Co2GeO6 in C2/m; r2SCAN; ρ 5.64 g/cm³; cohesion energy 4.67 eV per atom
BaMgTe2 in R-3m; r2SCAN+rVV10; electron band mass 0.41 m_0
CsPd3HgS2 in R-3m; r2SCAN; formation energy -0.60 eV per atom
Na2HgCd in Fm-3m; r2SCAN; magnetic moment per atom 0.00 Bohr magnetons per atom
ScTc2 in Fd-3m; PBEsol; logarithmically averaged phonon energy ħω_log 15.1 meV; defect-free London length λ_L 52 nm; coherence length ξ of the defect-free superconductor 20 nm; superconducting gap variation over the Fermi surface 50 %; twice the first moment of the Eliashberg function α²F(ω) 348 meV²
Ca2CuFeO6 in R-3; r2SCAN+U; formation energy -1.91 eV per atom
Pd3Be in Pnma; r2SCAN; ρ 10.37 g/cm³; energy relative to competing phases 25 meV per atom; cohesion energy 4.38 eV per atom; Fermi-level density of states 0.32 per eV per atom
HfO(C4O4) in P4/m; r2SCAN+rVV10; average volume per atom 14.3 Å3/atom
Mg4ScPS4 in Cm; r2SCAN; electron band mass 0.30 m_0
LuYSb2 in R-3m; r2SCAN+rVV10; average volume per atom 28.6 Å3/atom
CeSbN in P4/nmm; r2SCAN; magnetic moment per atom 0.00 Bohr magnetons per atom
MgGa2 in P-62m; PBEsol; logarithmically averaged phonon energy ħω_log 10.5 meV; defect-free London length λ_L 40 nm; coherence length ξ of the defect-free superconductor 687 nm; superconducting gap variation over the Fermi surface 29 %; twice the first moment of the Eliashberg function α²F(ω) 119 meV²
BaCuScTe3 in Cmcm; r2SCAN+rVV10; ρ 6.00 g/cm³; energy relative to competing phases -32 meV per atom; cohesion energy 4.38 eV per atom
ThIrSi2 in Cmcm; r2SCAN; formation energy -1.05 eV per atom
NaCaCu2P2 in P-3m1; linear response in r2SCAN; electron-phonon coupling parameter λ_el-ph 0.20
SrTaN2 in P4/nmm; r2SCAN; magnetic moment per atom 0.00 Bohr magnetons per atom